compound & functional & remark & result \\
\hline
Au(110) (Fm-3m) on AlInP$_2$(100) (P-4m2) [zincblende (110)] & r2SCAN+rVV10 with HSE06 band edges & this method failed a lab check: a barrier's change between two metals on one substrate & electron barrier 1.08 eV; hole barrier 1.11 eV \\
TiGe$_2$ in contact with InAlP$_2$(001) & r2SCAN with HSE06 band edges & this method failed a lab check: a barrier's change between two contacts on one III–V crystal; this method failed a lab check: a barrier's change between two nitrides or other such compounds on Si or Ge & electron barrier 1.27 eV; hole barrier 0.966 eV \\
Fm-3m Au(100) on I-42m Cu2ZnGeSe4(001), fit 2 & r2SCAN+rVV10 with HSE06 band edges & this method failed a lab check: a barrier's change between two metals on one substrate & electron barrier 0.228 eV; hole barrier 0.568 eV \\
V$_3$Ge in contact with SiGe(110) & r2SCAN with HSE06 band edges & - & electron barrier 0.596 eV; hole barrier 0.438 eV \\
Pt(111) on MgTiO3(0001) (ilmenite structure) & r2SCAN+rVV10 with HSE06 band edges & - & electron barrier 3.20 eV \\
Ti$_5$Te$_4$(100) (I4/m) on CaCO$_3$(10-11) (R-3c) & r2SCAN+rVV10 with HSE06 band edges & this method failed a lab check: a barrier's change between two metals on one substrate & electron barrier 2.80 eV; hole barrier 4.33 eV \\
Fd-3m LaPt2(110) on Cmcm La3TaO7(001) & r2SCAN+rVV10 with HSE06 band edges & this method failed a lab check: a barrier's change between two metals on one substrate & electron barrier 1.26 eV; hole barrier 3.67 eV \\
a-Ca$_{0.6}$Ta$_{0.4}$O$_{1.6}$/GaN & r2SCAN with hybrid band edges & a learned potential made the glass; this method failed a lab check: barrier for electrons & electron barrier 1.79 eV \\
PrCd(110) (Pm-3m) on ZnSe(110) (F-43m) & r2SCAN+rVV10 with HSE06 band edges & this method failed a lab check: a barrier's change between two metals on one substrate; 4f levels left out & electron barrier 0.534 eV; hole barrier 1.81 eV \\
Cmcm FeAl6(001) on R3m MoS2(0001) & r2SCAN+rVV10 with HSE06 band edges & this method failed a lab check: a barrier's change between two metals on one substrate & electron barrier 0.494 eV; hole barrier 0.917 eV \\
Pt$_2$Si in contact with BP(110) & r2SCAN with HSE06 band edges & this method failed a lab check: a barrier's change between two contacts on one III–V crystal; this method failed a lab check: a barrier's change between two nitrides or other such compounds on Si or Ge & electron barrier 1.29 eV; hole barrier 0.657 eV \\
C(0001) (P6$_3$/mmc) on RhF$_3$(0001) (R-3c) & r2SCAN+rVV10 with HSE06 band edges & this method failed a lab check: a barrier's change between two metals on one substrate & electron barrier 1.79 eV; hole barrier 1.41 eV \\
Mg(0001) (P6$_3$/mmc) on Ca$_3$PN(110) (Pm-3m) & r2SCAN+rVV10 with HSE06 band edges & this method failed a lab check: a barrier's change between two metals on one substrate & electron barrier 1.44 eV; hole barrier 0.182 eV \\
P63/mmc Ru(10-10) on Fm-3m MgSe(100) & r2SCAN+rVV10 with HSE06 band edges & this method failed a lab check: a barrier's change between two metals on one substrate & electron barrier 0.0763 eV; hole barrier 2.46 eV \\
ZrSiS(001) (P4/nmm) on Ge$_2$As$_2$Te$_5$(0001) (P-3m1) & r2SCAN+rVV10 with HSE06 band edges & this method failed a lab check: a barrier's change between two metals on one substrate & electron barrier 0.320 eV; hole barrier 0.132 eV \\
CrSb(10-11) (P6$_3$/mmc) on Ca$_4$As$_2$O(001) (I4/mmm) & r2SCAN+rVV10 with HSE06 band edges & this method failed a lab check: a barrier's change between two metals on one substrate & electron barrier 1.05 eV; hole barrier 0.810 eV \\
Ag(100) (Fm-3m) on MgSe(100) (Fm-3m) & r2SCAN+rVV10 with HSE06 band edges & this method failed a lab check: a barrier's change between two metals on one substrate & electron barrier 0.714 eV; hole barrier 1.82 eV \\
YSi$_2$(10-10) (P6/mmm) on SiC(110) (F-43m) & r2SCAN+rVV10 with HSE06 band edges & this method failed a lab check: a barrier's change between two metals on one substrate & electron barrier 0.552 eV; hole barrier 1.67 eV \\
Ir(001) on an Y$_2$O$_3$(110) substrate & r2SCAN+rVV10 with HSE06 band edges & - & electron barrier 2.57 eV \\
Lu in contact with AlGaSb$_2$(110) & r2SCAN with HSE06 band edges & this method failed a lab check: a barrier's change between two contacts on one III–V crystal; this method failed a lab check: a barrier's change between two nitrides or other such compounds on Si or Ge & electron barrier 0.258 eV; hole barrier 0.590 eV \\
Ti$_2$O(10-10) (P-3m1) on Cu$_2$HgSiSe$_4$(010) (Pmn2$_1$) & r2SCAN+rVV10 with HSE06 band edges & this method failed a lab check: a barrier's change between two metals on one substrate & electron barrier 0.0794 eV; hole barrier 0.960 eV \\
Fm-3m TiN(100) on I4/mmm Tb2O2Te(101), fit 2 & r2SCAN+rVV10 with HSE06 band edges & this method failed a lab check: a barrier's change between two metals on one substrate; 4f levels left out & electron barrier 0.613 eV; hole barrier 1.15 eV \\
amorphous Al2Ge2O7 on GaN & r2SCAN with hybrid band edges & a learned potential made the glass; this method failed a lab check: barrier for electrons & electron barrier 1.81 eV \\
Pm-3m YZn(110) on Pnma ScAlO3(100) & r2SCAN+rVV10 with HSE06 band edges & this method failed a lab check: a barrier's change between two metals on one substrate & electron barrier 1.73 eV; hole barrier 4.80 eV \\